LDA run on Ca₂NbN₃ (No. 15) (remark: doubtful: it includes the strain energy of another functional's geometry) finished: energy of formation = -1.7 eV per atom
GGA-PBEsol run on NiCu (P63/mmc), (10-10) surface, 4.3 Å film finished: density of states within about 0.2 eV of the Fermi level = 1.208 states/eV per atom, spin polarisation near the Fermi level = -58.71 %, largest spin moment on one atom = 0.476 μB
HSE run on YIrSi3 (I4mm), (100) surface, 4.2 Å film (remark: doubtful: it includes the strain energy of another functional's geometry) finished: surface energy = 1.5 J/m²
HSEsol run on LuCoH₃ (100) surface (No. 63), 5.3 Å thick finished: net moment = 0.3 μB per atom
HSE run on Sr2HgAsSb (Cmc21), (010) surface, 16.7 Å film finished: ionization potential = 2.9 eV
vdW-DF3-opt1 run on MgScRhPd (110) surface (No. 216), 6.7 Å thick finished: work function = 4.2 eV
HSE12+SOC run on MgScHfFe (P4mm) finished: density of states within about 0.2 eV of the Fermi level = 0.495 states/eV per atom, mean Fermi velocity = 4.753 10⁵ m/s
HSE run on ZnAl2SnN4 (Pm) finished: calculated widest gap near the Fermi level = 2.171 eV, calculated gap between filled and empty levels = 2.171 eV
GGA-PBEsol run on Ba4CaZn (P4/mmm), (101) surface, 8.0 Å film finished: surface energy = 0.5 J/m²
AM05 run on Mg₂Mo₃O₈ (No. 186), Cu_Mg center (6-fold site), 1 out of 4 (remark: doubtful: it includes the strain energy of another functional's geometry) finished: substitution energy = 5.0 eV
GGA-PBEsol run on Sr₂YSbO₆ (112̄0) surface (No. 148), 8.8 Å thick finished: ionization potential = 5.7 eV
HSE run on Pd₃Au₂In₂Sn (112̄0) surface (No. 160), 4.4 Å thick finished: work function = 4.5 eV
GGA-PBEsol run on ZrAuGa (No. 156), Au_Zr[0] center, 54 atoms/cell finished: density of states within about 0.4 eV of the Fermi level = 0.420 states/eV per atom
LDA run on B₅N₄P (No. 44), Si_N center (site 2 of 2), 1 out of 20 (remark: doubtful: it includes the strain energy of another functional's geometry) finished: substitution energy = 8.0 eV
r²SCAN run on AlBiO₄ (100) surface (No. 65), 9.7 Å thick finished: work function = 7.1 eV
vdW-DF3-opt1 run on Ca₃YPt₄ (No. 139) finished: density of states within about 0.4 eV of the Fermi level = 0.309 states/eV per atom